Formula	Space group	System	Theory	Result
SbTiZr	I4mm, tetragonal	-	r2SCAN meta-GGA	DOS within ~0.2 eV of E$_{F}$ 0.998 states/eV per atom; mean Fermi velocity ⟨v$_{F}$⟩ 2.349 10⁵ m/s; isotropically averaged Drude plasma energy 3.020 eV; intraband plasma frequency ω$_{p}$ (E ∥ ab) 2.629 eV; Drude ħω_p (c-axis component) 3.679 eV; ρ × λ (directional average) 14.44 10⁻¹⁶ Ω m²
GaIn$_{3}$S$_{2}$Se$_{2}$	R3m, rhombohedral	at 1.5 GPa	HSE06+D3(BJ)	average volume per atom 24.5 Å³/atom
Ag$_{3}$V	Pm$\bar{3}$m, cubic	-	SevenNet-l3i5 (machine-learned potential)	average volume per atom 17.7 Å³/atom
C$_{2}$SiZr	P3m1, trigonal	-2.4% biaxial strain in the (0001) plane	GW (G0W0@r2SCAN)	theoretical energy band gap 0.72 eV